Calculated properties

With r²SCAN, we obtain for ScHfCr3As5 (R3m) a volume of 18.1 Å³ per atom.
With r²SCAN, we obtain for Ti$_2$V$_3$N$_5$ (C2/m) a volume of 9.2 Å³ per atom.
Calculations on Sr$_3$AlWN$_5$ (C2/m) with r²SCAN yield a volume of 16.5 Å³ per atom.
With HSEsol, we obtain for Na4Li7Cu3SnTe9 (C2221) a volume of 24.6 Å³ per atom.